Calculated properties

formula, case, theory, remark, result
the aqueous cleavage of the Ta-O bond of TaO(OH)2-OTaO(OH)2 (a cluster model of Ta2O5) by acid hydrolysis with H3O⁺, "3 further explicit waters, etchant at 1 mol/L, hydrolysis", ωB97M-V/C-PCM//B3LYP-D4, "this method missed its lab check; the metal has fewer neighbors than in many solids, so may react far more easily than its film; the metal may hold too few waters; ωB97M-V's barriers on metals are below measured ones; forms with a further bridge, which can be much lower, were left out", "overall free-energy barrier ΔG‡ (25 °C, largest climb from the reactants or any earlier minimum) 110.3 kJ/mol; common logarithm of the transition-state theory (TST) rate per bond per second in 1 molar etchant at 25 °C -6.5"
hydrolytic Si–Si cleavage by solvent water at a SiH2-Si edge position of the H-passivated Si10 cage mimicking Si(100), "associative reaction in pure water with 3 more waters included explicitly, alternative to the lowest route found", PBE0-D3(BJ)/SMD//B3LYP-D4, "this method missed its lab check; rough, as a constrained structure stands in for a saddle", "overall free-energy barrier ΔG‡ (25 °C, largest climb from the reactants or any earlier minimum) 129.8 kJ/mol"
aqueous reaction Si(OH)3-OH + HF (Si-O bond cleavage), "1 further explicit water, etchant at 1 mol/L, an alternative to the lowest path found, associative path", DLPNO-CCSD(T)/CBS//B3LYP-D4 plus ωB97M-V/SMD solvation, this method missed its lab check, "overall free-energy barrier ΔG‡ (25 °C, largest climb from the reactants or any earlier minimum) 87.5 kJ/mol"
the aqueous cleavage of the Ge-Si bond of Ge(OH)3-SiH3 (a cluster model of SiGe) by water, "3 further explicit waters, in pure water, an alternative to the lowest path found, direct path with no adduct", ωB97M-V/SMD//B3LYP-D4, this method missed its lab check; ωB97M-V's barriers for Ge and SiGe are far above those from measured etch rates, "overall free-energy barrier ΔG‡ (25 °C, largest climb from the reactants or any earlier minimum) 174.4 kJ/mol"